CaBi2O6 (space group P-31m)
functional: HSE06 hybrid DFT
ε∞: 4.03
refractive index: 2.01
Δn: 0.314
normal-incidence reflectivity from ε∞: 0.112
electronic polarisability: 15.9 Å³ per formula unit

NiMnS₄ (space group #12), at a temperature of 600 K
functional: r²SCAN+rVV10
cutoff frequency for 50% of the phonon heat transport: 93 cm^-1
cutoff frequency for 90% of the phonon heat transport: 157 cm^-1

O1-nickel(IV) oxide, p-type transport
functional: HSE06 with spin–orbit coupling
peak relaxation-time-normalized power factor at 300 K: 29 ×10¹⁰ W/(m K² s)
peak relaxation-time-normalized power factor at 600 K: 56 ×10¹⁰ W/(m K² s)
peak relaxation-time-normalized power factor at 900 K: 76 ×10¹⁰ W/(m K² s)

body-centered cubic elemental potassium
functional: r2SCAN meta-GGA
ωp: 4.2 eV
rms electron speed at EF: 0.84 ×10⁶ m/s
spin-summed density of states at the Fermi energy: 0.74 per eV per atom
Eliashberg coupling constant λ: 0.11
electron–phonon transport coupling constant λtr: 0.05
phonon energy ħω where cumulative λtr(ω) reaches λtr/2: 8.5 meV
observed: plasma energy 3.9 eV, electron–phonon coupling constant 0.11 (point-contact (transport-like) lambda, free-electron model, point-contact spectroscopy)

ErCrTeO₆ (space group #163), at a temperature of 600 K
functional: r²SCAN+U
lattice thermal conductivity κL in the a direction: 6.3 W/mK
lattice thermal conductivity κl in the b direction: 6.3 W/mK
lattice thermal conductivity κl in the c direction: 5.3 W/mK

SnP3 (space group R-3m), holes
functional: HSE06 with spin–orbit coupling
thermoelectric power (TEP) at 300 K with doping of 1e+18 per cubic centimetre: 2 μV K⁻¹
thermoelectric power (TEP) at 300 K with doping of 1e+19 per cubic centimetre: 2 μV K⁻¹
thermoelectric power (TEP) at 300 K with doping of 1e+20 per cubic centimetre: 2 μV K⁻¹
thermoelectric power (TEP) at 300 K with doping of 1e+21 per cubic centimetre: 2 μV K⁻¹

CsTiBr₃ (space group #12), at a temperature of 300 K
functional: r²SCAN+U+rVV10
lattice thermal conductivity κL in the a direction: 0.44 W/mK
lattice thermal conductivity κl in the b direction: 0.47 W/mK
lattice thermal conductivity κl in the c direction: 1.6 W/mK

VO2F (space group Cc)
functional: r2SCAN meta-GGA
energy above hull (E_hull): 4 meV atom⁻¹
cohesive energy: 5.45 eV/atom
crystal density: 3.47 g/cm^3

PrBi₂O₄Br (space group #123), at a temperature of 600 K
functional: r2SCAN meta-GGA
cubic anharmonic force as a percentage of the harmonic force at classical thermal displacements: 22
percent 4-phonon contribution to τ⁻¹ of heat-carrying phonons: 20
percentage of lattice thermal conductivity from wave-like tunnelling: 11

Au₂AsP₂ (space group #12)
functional: r²SCAN with spin–orbit coupling
remark: The undoped crystal's own electrons and holes change the coefficient by 10 μV/K or more up to 10²⁰ per cm³ at 300 K, up to 10²⁰ at 600 K and up to 10²⁰ at 900 K, and the second set's often at heavier doping and lower temperature too. Those values, of which some even have their sign reversed, hang on the overlap, and on giving electrons and holes the same relaxation time. r2SCAN can close a real gap. HSE06 gives these bands no gap
intrinsic conductivity per relaxation time σ/τ at 300 K along the least conductive axis: 2.4 ×10¹⁸ per Ω m s
intrinsic conductivity per relaxation time σ/τ at 600 K along the least conductive axis: 3.3 ×10¹⁸ per Ω m s
intrinsic conductivity per relaxation time σ/τ at 900 K along the least conductive axis: 4.8 ×10¹⁸ per Ω m s

Ca₂PN₃ (space group #64), free carriers (electrons)
functional: HSE06 with spin–orbit coupling
thermoelectric power (TEP) at 300 K with doping of 1e+18 per cubic centimetre: -438 μV K⁻¹
thermoelectric power (TEP) at 300 K with doping of 1e+19 per cubic centimetre: -246 μV K⁻¹
thermoelectric power (TEP) at 300 K with doping of 1e+20 per cubic centimetre: -106 μV K⁻¹
thermoelectric power (TEP) at 300 K with doping of 1e+21 per cubic centimetre: -54 μV K⁻¹

Ti₂Rh (space group #139), at a temperature of 300 K
functional: r2SCAN meta-GGA
median heat-carrier MFP: 33 nm
v_median of heat-carrying phonons: 2.7 km/s
τ_median of heat-conducting phonons: 13 ps

Ba₂YCu₅S₆ (space group #12), free carriers (electrons)
functional: r²SCAN with spin–orbit coupling
remark: The undoped crystal's own electrons and holes change the coefficient by 10 μV/K or more up to 10¹⁸ per cm³ at 900 K, and the second set's often at heavier doping and lower temperature too. Those values hang on the gap, and on giving electrons and holes the same relaxation time. r2SCAN usually makes a gap too narrow. HSE06 gives these bands a gap of 1.83 eV
peak relaxation-time-normalized power factor at 300 K: 6.4 ×10¹⁰ W/(m K² s)
peak relaxation-time-normalized power factor at 600 K: 14 ×10¹⁰ W/(m K² s)
peak relaxation-time-normalized power factor at 900 K: 26 ×10¹⁰ W/(m K² s)

CsNb(PO4)2 (space group C2/m), electrons
functional: r²SCAN with spin–orbit coupling
peak relaxation-time-normalized power factor at 300 K: 10 ×10¹⁰ W/(m K² s)
peak relaxation-time-normalized power factor at 600 K: 22 ×10¹⁰ W/(m K² s)
peak relaxation-time-normalized power factor at 900 K: 30 ×10¹⁰ W/(m K² s)

ZnFeP₂O₇ (space group #2)
functional: r²SCAN+U
specific heat capacity at constant volume cV (T = 298 K): 0.615 kJ/(kg K)

Ba₂(NO₃)(OH)₃ (space group #189), free carriers (electrons)
functional: HSE06 with spin–orbit coupling
remark: The electrons are so heavy that they may hop rather than move in bands, which the calculation assumes
thermoelectric power (TEP) at 300 K with doping of 1e+18 per cubic centimetre: -679 μV K⁻¹
thermoelectric power (TEP) at 300 K with doping of 1e+19 per cubic centimetre: -481 μV K⁻¹
thermoelectric power (TEP) at 300 K with doping of 1e+20 per cubic centimetre: -287 μV K⁻¹
thermoelectric power (TEP) at 300 K with doping of 1e+21 per cubic centimetre: -120 μV K⁻¹

ordered Bi₂Te₁.₅Se₁.₅ (space group #160)
functional: r²SCAN+rVV10
F_vib including zero-point energy at 50 K: 15 meV atom⁻¹
F_vib including zero-point energy at 100 K: 7 meV atom⁻¹
F_vib including zero-point energy at 200 K: -25 meV atom⁻¹
F_vib including zero-point energy at 298 K: -69 meV atom⁻¹
F_vib including zero-point energy at 600 K: -249 meV atom⁻¹
F_vib including zero-point energy at 1000 K: -548 meV atom⁻¹

dialuminum triselenide (space group #44), at a temperature of 600 K
functional: r²SCAN+rVV10
phonon thermal conductivity: 4.6 W/mK
phonon thermal conductivity of the isotopically pure crystal: 4.7 W/mK
phonon thermal conductivity κph in grains of size 100 nm: 3.4 W/mK
lattice component of thermal diffusivity: 2.8 mm²/s
CV per unit volume: 1.62 MJ/(m³ K)
anharmonic phonon linewidth as a percentage of phonon frequency (weighted by heat capacity): 2.0

ordered CuInSe₁.₅S₀.₅ (space group #5), p-type transport
functional: r²SCAN with spin–orbit coupling
remark: The undoped crystal's own electrons and holes change the coefficient by 10 μV/K or more up to 10¹⁸ per cm³ at 300 K, up to 10¹⁹ at 600 K and up to 10²⁰ at 900 K, and the second set's often at heavier doping and lower temperature too. Those values, of which some even have their sign reversed, hang on the gap, and on giving electrons and holes the same relaxation time. r2SCAN usually makes a gap too narrow. HSE06 gives these bands a gap of 0.85 eV
thermoelectric power (TEP) at 300 K with doping of 1e+18 per cubic centimetre: 160 μV K⁻¹
thermoelectric power (TEP) at 300 K with doping of 1e+19 per cubic centimetre: 364 μV K⁻¹
thermoelectric power (TEP) at 300 K with doping of 1e+20 per cubic centimetre: 198 μV K⁻¹
thermoelectric power (TEP) at 300 K with doping of 1e+21 per cubic centimetre: 72 μV K⁻¹

LaRu₂Ge₂ (space group #139)
functional: r2SCAN meta-GGA
Eliashberg coupling constant λ: 0.25
relative contribution of the three lowest phonon branches to λ: 34 %
superconducting critical temperature Tc: 0.00 K
Tc^aniso: 0.00 K
Sommerfeld constant γ including the electron-phonon factor (1 + λ): 5.5 mJ/(K² mol of formula units)
spin-summed density of states at the Fermi energy: 0.37 per eV per atom

IrSb₂ (space group #14)
functional: r2SCAN meta-GGA
⟨ħω_LO⟩: 24 meV

CuSi₂P₃ (space group #44), free carriers (electrons)
functional: r²SCAN with spin–orbit coupling
remark: The undoped crystal's own electrons and holes change the coefficient by 10 μV/K or more up to 10²⁰ per cm³ at 300 K, up to 10²⁰ at 600 K and up to 10²⁰ at 900 K, and the second set's often at heavier doping and lower temperature too. Those values hang on the overlap, and on giving electrons and holes the same relaxation time. r2SCAN can close a real gap. HSE06 gives these bands a gap of 0.27 eV
thermoelectric power (TEP) at 900 K with doping of 1e+18 per cubic centimetre: -40 μV K⁻¹
thermoelectric power (TEP) at 900 K with doping of 1e+19 per cubic centimetre: -43 μV K⁻¹
thermoelectric power (TEP) at 900 K with doping of 1e+20 per cubic centimetre: -74 μV K⁻¹
thermoelectric power (TEP) at 900 K with doping of 1e+21 per cubic centimetre: -103 μV K⁻¹

Y₃Ag₃TiS₈ (space group #166)
functional: HSE06 hybrid DFT
ε∞: 6.61
refractive index: 2.57
Δn: 0.149
normal-incidence reflectivity from ε∞: 0.193
electronic polarisability: 51.7 Å³ per formula unit

LaMnF5 (space group C2/c)
functional: r²SCAN+U and HSE06
strongest IR peak position: 417 cm^-1
integrated molar absorption coefficient of the strongest IR band: 700 km/mol
total intensity of the IR-active modes: 2117 km/mol
largest ωLO among the polar modes: 569 cm^-1